oxygen vacancy with incorporated nitrogen near the interface of amorphous SiO2 on amorphous InGaZnO4, model 2, 3.2 angstroms inside the InGaZnO4 (amorphous) from interface 1
functional: r2SCAN
remark: one site in one model; a nearby site is lower; a lower state of another sort isn't counted; a lower structure may be missing; not checked against measurements
passivation reaction energy (negative if exothermic) exchanging atoms with N2 molecules (Fermi level at mid-gap of amorphous InGaZnO4): 1.07 eV
passivation reaction energy (negative if exothermic) from NH3, releasing 3/2 H2 (Fermi level at mid-gap of amorphous InGaZnO4): 2.06 eV

V_O with added N near the a-Al2O3/a-InGaZnO4 interface, 5.1 angstroms inside the Al2O3 (amorphous) from interface 1
functional: HISS
remark: one site in one model; a nearby site is lower; a lower state of another sort isn't counted; a lower structure may be missing; not checked against measurements
passivation reaction energy (negative if exothermic) exchanging atoms with N2 molecules (Fermi level at mid-gap of amorphous InGaZnO4): 2.83 eV
passivation reaction energy (negative if exothermic) from NH3, releasing 3/2 H2 (Fermi level at mid-gap of amorphous InGaZnO4): 4.06 eV